{"compound": "cubic In2O3", "system": "oxygen-site nitrogen (N(O)), 0 charge state, S = 1/2, symmetry close to C1", "method": "DFT-HSE06", "spin population summed over all In atoms [electrons]": 0.00, "spin population summed over all N atoms [electrons]": 0.83, "spin population summed over all O atoms [electrons]": 0.17}